GGA-PBEsol predicts that a Rh2Ir(001) slab (I41/amd) (22.8 Å thick layer) has a work function φ of 5.44 eV.

HSE gives a CuLaCaTe3(010) slab (P21/m) (8.6 Å thick layer) a theoretical VBM–CBM gap of 2.05 eV.

HSE predicts that the (11-20) surface of ZnGeN2 (R3m) (8.0 Å film) has a theoretical VBM–CBM gap of 1.42 eV. In the lab, bulk ZnGeN2 (Pna21) shows a band gap of 3.3 eV (approximate value).

MACE-MPA-0 (machine-learned potential) predicts that a W4VNb5(101) slab (P4/mmm) (12.5 Å thick layer) has a surface formation energy of 3.09 J/m².